Calculated properties

HfZrCN (P3m1) / DFT-PBE / length of lattice vector a: 3.216 Å / unit-cell parameter c: 5.538 Å
InScGa₂O₆ (R3), Ge_Sc defect, 1-in-4 replacement / DFT-r2SCAN / length of lattice vector a: 5.190 Å / unit-cell parameter c: 13.97 Å / average nearest-neighbor distance at the 6-coordinate dopant site: 1.992 Å / ΔV_atom/V_atom: -0.182 %
Ba₂ZrPbO₆ (P4/mmm), F_O defect (next to 2 Pb), 1-in-24 replacement / DFT-PBE / length of lattice vector a: 6.065 Å / unit-cell parameter c: 4.332 Å / average nearest-neighbor distance at the 2-coordinate dopant site: 2.225 Å / ΔV_atom/V_atom: 1.681 %
Cd₂Hg₃Se₂Te₃ (Cm) / DFT-PBE / length of lattice vector a: 15.20 Å / b lattice parameter: 4.588 Å / unit-cell parameter c: 11.20 Å
WSSe (P3m1), P_S defect (site 2 of 4), 1-in-12 replacement / r2SCAN+D3(BJ) / length of lattice vector a: 3.241 Å / unit-cell parameter c: 25.17 Å / average nearest-neighbor distance at the 3-coordinate dopant site: 2.427 Å / ΔV_atom/V_atom: -0.668 %
InAl₂AsBi₂ (Cm) / DFT-r2SCAN / length of lattice vector a: 14.66 Å / b lattice parameter: 4.405 Å / unit-cell parameter c: 6.259 Å / theoretical density: 5.993 g cm⁻³ / mean distance to the closest neighbouring atom: 2.604 Å / conventional unit-cell parameter β: 114.9 deg
ordered Ga₀.₅In₀.₅As (P3m1) / DFT (LDA) / length of lattice vector a: 4.099 Å / unit-cell parameter c: 13.56 Å
Ga₂AlAs₃ (P3m1), Te_As defect (next to 3 Al and 1 Ga), 1-in-12 replacement / DFT-PBEsol / length of lattice vector a: 4.074 Å / unit-cell parameter c: 9.893 Å / average nearest-neighbor distance at the 4-coordinate dopant site: 2.705 Å / ΔV_atom/V_atom: 3.015 %